gas-phase ligand-exchange reaction SiHCl3 + In(CH3)3 → SiCl3CH3 + InH(CH3)2 by ωB97M-V//ωB97X-D3(BJ) (remark: not checked against measurements) → ΔH‡(298 K) relative to separated reactants on the singlet surface 89.4 kJ/mol
gas-phase reaction WF6 + Si(OH)(OSiH3)3 → W(OH)F5 + SiF(OSiH3)3, second reactant: a molecular model of a lone silanol; surface modeled: silica by PW6B95-D3(BJ)//ωB97X-D3(BJ) (remark: not checked against measurements; a lower saddle may exist) → ΔH‡(298 K) relative to separated reactants on the singlet surface 47.6 kJ/mol
Hf(CH3O)2(OH)2 + H2O → Hf(CH3O)(OH)3 + CH3OH (gas-phase protonolysis) by r2SCAN-D4//ωB97X-D3(BJ) (remark: the same calculation in ωB97M-V missed its lab check on activation energies; the saddle lies below the separated products) → ΔH‡(298 K) relative to separated reactants on the singlet surface -27.4 kJ/mol
vapor-phase protolysis InCp + CH3SH → In(CH3S) + C5H6 by r2SCAN-D4//ωB97X-D3(BJ) (remark: the same calculation in ωB97M-V missed its lab check on activation energies; the saddle lies below the separated products) → ΔH‡(298 K) relative to separated reactants on the singlet surface 36.5 kJ/mol
the gas-phase protolysis Ta((CH3)3CN)(N(CH3)2)3 + CH3OH → Ta((CH3)3CN)(N(CH3)2)2(CH3O) + HN(CH3)2 by PBE0-D3(BJ)//ωB97X-D3(BJ) (remark: the same calculation in ωB97M-V missed its lab check on activation energies) → ΔH‡(298 K) relative to separated reactants on the singlet surface -26.7 kJ/mol
the gas-phase ligand exchange Co(acac)2 + SiH2Cl2 → Co(acac)Cl + SiH2ClOC(CH3)(CHC(CH3)(O)), acac: acetylacetonate by ωB97M-V//ωB97X-D3(BJ) (remark: not checked against measurements; the saddle lies below the separated products) → Δ‡H at 298 K (quartet path, vs. separated reactants) 19.5 kJ/mol
reaction ScCl3(g) + Si2Cl6(g) → Sc(SiCl3)Cl2(g) + SiCl4(g) by PW6B95-D3(BJ)//ωB97X-D3(BJ) (remark: not checked against measurements; the saddle lies below the separated products) → ΔH‡(298 K) relative to separated reactants on the singlet surface 49.6 kJ/mol
gas-phase protolysis Co(EtCp)2 + CH3OH → Co(CH3O)(EtCp) + EtCpH, EtCpH: 1-ethylcyclopentadiene by PBE0-D3(BJ)//ωB97X-D3(BJ) (remark: the same calculation in ωB97M-V missed its lab check on activation energies; the saddle lies below the separated products; part of the path wasn't followed, so the barrier may be higher) → doublet TS enthalpy relative to isolated reactants (T = 298 K) 84.6 kJ/mol